First-principles data

fluorosilicate glass (SiOF) with 7% F (modelled as Si36F8O68), one H2O molecule, at one cell's bottleneck, in a ring of 8 Si and 8 O atoms, centred 1.72 Å from the nearest atom of the undisturbed glass, closest contact H to F 1.91 Å, at the transition state
functional: r²SCAN+rVV10
remark: the glass is a bond-switching model
harmonic wavenumber of the guest with the glass held still (highest mode): 3870 cm-1
harmonic wavenumber of the guest with the glass held still (2nd highest mode): 3780 cm-1
harmonic wavenumber of the guest with the glass held still (3rd highest mode): 1620 cm-1
harmonic wavenumber of the guest with the glass held still (4th highest mode): 500 cm-1
harmonic wavenumber of the guest with the glass held still (5th highest mode): 460 cm-1
harmonic wavenumber of the guest with the glass held still (6th highest mode): 340 cm-1

aqueous complexation reaction [Zn(H2O)6]2+ + C2H3N3 = [Zn(C2H3N3)(H2O)5]2+ + H2O, ligand, in any protonation state: 1,2,3-triazole
functional: PBE0-D3(BJ)/SMD//B3LYP-D4 with no outer waters
remark: the same calculation in ωB97M-V/SMD missed its lab check; the method's mean absolute error on like measurements is 8.8 log units
log10 of the binding constant at 25 °C: 0.7

a single Mo adatom on W(110) with In in a quarter of its top layer
functional: transition-state theory on RPBE with r²SCAN+rVV10's prefactor
remark: not checked against measurements; the added element's arrangement is assumed
rate per path of hopping in the easiest direction (25 °C): 2.7e-22 s⁻¹
rate per path of hopping in the easiest direction (100 °C): 2.5e-15 s⁻¹
rate per path of hopping in the easiest direction (250 °C): 2.2e-07 s⁻¹
rate per path of hopping in the easiest direction (400 °C): 0.0054 s⁻¹

gas-phase dissociative electron attachment e⁻ + GeMe(OH)3 → Ge(OH)3⁻ + CH3
functional: ωB97M-V//ωB97X-D3(BJ)
remark: not checked against measurements
thermochemical threshold energy at 0 K: 0.93 eV

CH2CHO/Mo(321)
functional: RPBE//rev-vdW-DF2
remark: the same calculation in rev-vdW-DF2 missed its lab check
formation energy (against CH4(g), H2O(g) and H2(g)): 1.51 eV

α-quartz SiO2(0001) slab at a geminal hydroxyl coverage of 9.7 OH/nm², etch step (*O)2SiF2 + COF2(g) → (*O)SiF3 + *OCOF (COF2 breaking the Si-O back bond), periodic slab with a lateral area of 1.44 nm²
functional: RPBE//r²SCAN+rVV10
remark: r2SCAN+rVV10 missed its lab check on barriers
activation barrier (from the adsorbed state): 3.45 eV
transition-state energy (relative to the separated reactants): 3.49 eV
reverse barrier: 1.71 eV
overall barrier (largest rise from any state to a later one): 3.49 eV

reaction Ru(dmbd)(CO)3* + O* → Ru(CH3C(CH)C(CH2)CH3)(CO)3* + OH* on Ru(10-11), dmbd: 2,3-dimethylbutadiene
functional: r²SCAN+rVV10//rev-vdW-DF2
remark: this method puts whole depositions too far uphill
reaction energy (each species adsorbed separately): 0.10 eV

Pt in Fm-3m, W_{Pt}-V_{Pt} pair, in the energetically most favorable arrangement on its migration route
functional: RPBE
remark: the same calculation in PBEsol missed its lab check
relaxation volume: -7.2 Å³

bare NiAl (110) substrate, Cl atom (bonded to Zr, and to Al of the surface; one of 4 alike) of intact adsorbed ZrCl4, surface coverage 1.08 nm⁻²
functional: PBEsol ΔSCF on r²SCAN+rVV10 geometries
remark: its lab check passed, but had no case like this
core-level Cl 2p3/2 binding energy (from the Fermi level, calibrated to one measured line): 198.79 eV

gaseous Ru(cyclo[C(CHCH3)CHCHCHCHCH])(CH2CHCHCH2)
functional: ωB97X-D3(BJ)
dipole moment: 1.99 D

low-density amorphous InGaZnO4 (5.24 g/cm³), Zn atom (neighbours O at 1.81, 1.83 and 2.02 Å; nearest metal Ga at 3.02 Å; 2.45 Å from the defect) at an O vacancy (charge +1; the missing O was bonded to 1 Ga and 3 Zn; nearest metals Ga at 1.8 Å, Zn at 2.5 Å, Zn at 2.5 Å, Zn at 2.7 Å and Zn at 3.7 Å)
functional: LAK on r²SCAN geometries
remark: a learned potential made the glass; this form is never the stable one in HSE06
net s spin on the atom (in its PAW sphere): -0.003 electrons
net p spin on the atom (in its PAW sphere): 0.003 electrons
net d spin on the atom (in its PAW sphere): 0.012 electrons

gas-phase ion-pair formation e⁻ + YCl2(SMe) → YCl(SMe)⁺ + Cl⁻ + e⁻
functional: CCSD(T)//ωB97X-D3(BJ)
remark: not checked against measurements
thermochemical threshold energy at 0 K: 8.03 eV

gas-phase dissociation Ge(O)Me → GeMe + O
functional: ωB97M-V//ωB97X-D3(BJ)
remark: not checked against measurements
bond dissociation energy at 0 K: 4.53 eV

reaction TaCp(NH)(CO)2* → TaCp(NH)(CO)* + CO* on N-terminated ε-TaN(10-11)
functional: optB88-vdW//rev-vdW-DF2
remark: the same calculation in rev-vdW-DF2 missed its lab check
activation barrier from the adsorbed reactant: 0.37 eV

wurtzite AlN with La on 8.33% of the cation sites, (0001) film at 0% biaxial strain, one quasi-random Al44La4N48 cell
functional: r²SCAN+rVV10
mean Born effective charge of Al (perpendicular to c): 2.57 e
mean Born effective charge of Al (along c): 2.72 e
mean Born effective charge of La (perpendicular to c): 3.83 e
mean Born effective charge of La (along c): 3.86 e
mean Born effective charge of N (perpendicular to c): -2.68 e
mean Born effective charge of N (along c): -2.81 e

β-Ga2O3 (C2/m) with 8.33% Nb occupancy of the Ga sublattice (N_Nb = 3.2×10²¹ cm⁻³), neutral dopant in a periodic supercell, site coordinated by 6 O, undoped r2SCAN lattice parameters, Cs site symmetry, without SOC
functional: TASK on r²SCAN geometries
remark: not checked against measurements; dopant states pin the Fermi level, so the carrier count is an estimate
shift on doping of the lowest level into which the conduction band edge splits (majority spin): -0.319 eV
spectral weight of the lowest level into which the conduction band edge splits (majority spin): 8 %
shift on doping of the second-lowest level into which the conduction band edge splits (majority spin): 0.210 eV
spectral weight of the second-lowest level into which the conduction band edge splits (majority spin): 84 %

2H-WSe2 in P63/mmc, K_{W}
functional: DD-RSH-CAM
remark: not converged with the cell's size
transition level above valence band (0/-1): 0.51 eV
transition level below conduction band (0/-1): 1.00 eV

gaseous Si(nPr)(OMe)3, name: trimethoxy(propyl)silane
functional: binary-encounter-Bethe (BEB) theory on Hartree-Fock orbitals with an ωB97M-V threshold
remark: not checked against measurements
peak total electron-impact ionization cross section: 22.9 Å²
electron energy at the peak of the ionization cross section: 82 eV

ThCr2Si2-type BaNi2As2, geometry optimized at the r²SCAN level
functional: r²SCAN+SOC
mean Fermi velocity: 4.92 ×10⁵ m/s

the reaction MoI* + H* → Mo* + HI* on Si-terminated hexagonal MoSi2(10-11)
functional: rev-vdW-DF2
remark: this method puts whole depositions too far uphill
reaction energy (each species adsorbed separately): 2.31 eV

rutile TiO2 supercell (8 formula units) containing 1 oxygen vacancy and 2 Y substituting for Ti, (101) epilayer commensurately strained on MoO2, most stable atomic arrangement identified, sp. gr. P1
functional: DFT (PBEsol)
remark: not checked against measurements
lowest zone-center optical phonon (23-atom cell, no LO-TO splitting): 48 cm-1
highest zone-center optical phonon (23-atom cell, no LO-TO splitting): 811 cm-1

bare TiC(100), reaction MoO2Cl2 → MoO2Cl* + Cl*, 1.21 nm² cell
functional: r²SCAN+rVV10
remark: this method missed its lab check on barriers; the saddle may be that of another motion
activation barrier (from the adsorbed state): 1.15 eV
transition-state energy (relative to the separated reactants): -2.47 eV

HfZrO4 in Pc, F on O's site next to a vacancy of O, polar orthorhombic phase, Hf and Zr in alternate (001) planes, charge 0, spin 1/2, on the O site with 2 Hf and 1 Zr at a mean 2.11 Å and the O site with 2 Hf and 2 Zr at a mean 2.19 Å, about C1 symmetry, nucleus: F with 2 Hf at 2.19 to 2.28 Å, 1 Zr at 2.31 Å and 1 O at 2.50 Å, part of the defect, 5.12 Å from the atom with the most spin
functional: PBEsol on HSE06 geometries
remark: in a test radical the isotropic part was over 25% off the all-electron value
isotropic ¹⁹F hyperfine coupling a: 6.75 MHz
axial ¹⁹F hyperfine coupling b (A∥ = a + 2b): 2.51 MHz

substitutional Ge on one Si site 1.5 Å below the Si-terminated IrSi(011) surface, c > a > b cell setting
functional: RPBE on rescaled rev-vdW-DF2 geometries
remark: the same calculation in rev-vdW-DF2 missed its lab check on pure metals
substitution energy (Ge taken from solid Ge, Si returned to solid Si): 0.85 eV
segregation energy (from the like site 4.5 Å deep, negative if this site is favored): 0.00 eV

dissociative attachment process e + RuH(CO)2 → H⁻ + Ru(CO)2 in the gas phase
functional: CCSD(T)//ωB97X-D3(BJ)
remark: not checked against measurements
thermochemical threshold energy at 0 K: 1.82 eV

Br adsorbed on clean Si(100)-p(2×2) with tilted dimers, 5.1 atoms/nm², removal of one surface atom as SiBr(g), lateral cell area of 1.18 nm²
functional: HSE06//r²SCAN+rVV10
remark: not checked against measurements; an upper bound
removal energy (at the easiest site found, with any ligands taken from the surface): 5.86 eV

Mg-Ti co-doped h-BN-like AlN (4.17% Mg, 4.17% Ti of cation sites), constrained to be planar, 0 GPa, Al44Mg2Ti2N48 quasirandom supercell, single configuration
functional: r²SCAN+rVV10
effective coordination number of N: 4.7
mean bond length of N: 1.953 Å

hydroxylated wurtzite ZnO(0001), with 5.6 bridging OH per nm², etch step *Zn + *OH + HCl(g) → *Zn-Cl + H2O(g) (HCl turning OH into H2O), lateral cell area of 1.08 nm²
functional: HSE06-D3(BJ)//r²SCAN+rVV10
remark: not checked against measurements; the polar slab has an unscreened field
reaction energy (from the separated reactants to the separated products): -1.19 eV
reaction energy (from the separated reactants to the separated products, at the best site found): -1.36 eV
reaction energy (from the separated reactants to the adsorbed products, before desorption): -2.30 eV
desorption energy of the gaseous product: 1.10 eV

Ir(111), with a quarter layer of O in fcc hollows (2×2), surface Ir atom (bonded to 9 Ir, and to O of the adsorbate; 1.2 Å below the adsorbate-free surface's top heavy atom) beside intact adsorbed AlMe2(OiPr), coverage 0.98 per nm²
functional: r²SCAN+rVV10
remark: at best metastable, as a reacted form is lower
shortest bond length Ir-Ir: 2.71 Å
longest bond length Ir-Ir: 2.75 Å
bond length Ir-O (to the adsorbate): 2.13 Å

zircon-type HfSiO4, In_{Hf}
functional: DD-RSH-CAM
remark: this charge state isn't settled
distance from the In atom to its nearest neighbour, O (charge +1): 2.07 Å
displacement of the In atom from the lattice site (charge +1): 0.26 Å
distance from the In atom to its nearest neighbour, O (charge 0): 2.12 Å
displacement of the In atom from the lattice site (charge 0): 0.14 Å
distance from the In atom to its nearest neighbour, O (charge -1): 2.16 Å
displacement of the In atom from the lattice site (charge -1): 0.00 Å

a-InGaZnO (In:Ga:Zn = 4:1:1), O atom (bonded to 2 In and 1 Ga; to 3 In and 1 Ga without the defect; 3.09 Å from the defect) at an O vacancy (charge +2; the missing O was bonded to 3 In and 1 Zn; nearest metals In at 2.4 Å, In at 2.6 Å, Zn at 2.6 Å, In at 2.7 Å and In at 3.3 Å)
functional: LAK on r²SCAN geometries
remark: such values missed their lab check; a learned potential made the glass; the sign means little, as η is near 1
quadrupole coupling C_Q of ¹⁷O: -2.68 MHz

Si0.5Ge0.5(100)-(2×1), with one H on each dimer atom, BCl3 adsorbed, 1.22 nm² cell, gas at 10 Pa
functional: transition-state theory on rev-vdW-DF2//r²SCAN+rVV10
remark: not checked against measurements; one random arrangement of the alloy
log10 of the equilibrium fractional coverage by the intact molecule, ignoring reactions (250 °C): -9.4